When V_O with added F near the a-Al2O3/a-SiO2 interface (a-Al2O3 side of interface 1, d = 2.1 Å) is calculated with HISS (remark: one site in one model; includes a wider rearrangement of the stack; not checked against measurements), the energy required to remove the F atom to a free atom, with the Fermi level at the CBM of amorphous Al2O3 is 7.16 eV.

We ran DFT (r2SCAN) on the F-decorated V_O near the interface between SiO2 and the polar GaN surfaces (1.4 Å into amorphous SiO2 from interface 2 (N face, (000-1), of GaN)) (remark: one site in one model; not checked against measurements) and found that its detachment energy of fluorine as a free atom, with the charge state staying at +1 is 6.55 eV, its detachment energy of fluorine as a free atom, with the charge state staying at 0 is 4.05 eV and its binding energy relative to an isolated F atom with the Fermi level at the conduction band minimum of GaN (positive = bound) is 4.90 eV.

When an As vacancy with added F near the interface of Al2O3 on InAs(001) terminated by In (2.0 Å into the InAs from interface 1, its upper cation-terminated (001) face against Al2O3) is calculated with DFT (r2SCAN) (remark: one site in one model; includes a wider rearrangement of the stack; the defect moves or rebonds away from this site; its depth differs with its charge; not checked against measurements), the detachment energy of fluorine as a free atom, with the charge state staying at +2 is 4.57 eV.

When a Se vacancy with added F near the interface of amorphous Al2O3 on monolayer WSe2 (at a depth of 1.6 Å in single-layer WSe2 from interface 1) is calculated with HSE06+D3(BJ) (remark: one site in one model; not checked against measurements), the E_b relative to an isolated F atom (positive if bound), E_F at the conduction-band minimum of monolayer WSe2 is 5.91 eV.

We ran HISS on an interfacial As dangling bond backed by two Ga and one Al, with F added, in Al2O3 on As-terminated GaAs(001) (interface 2: GaAs(001)/Al2O3, lower GaAs face, As termination, 1.0 Å into GaAs) (remark: one site in one model; the site was built around H, so may be tight; a lower structure may be missing; the passivant doesn't stay bonded at the defect; the defect moves or rebonds away from this site; not checked against measurements) and found that its binding energy relative to an isolated F atom with the Fermi level at the conduction band minimum of GaAs (positive = bound) is 5.70 eV.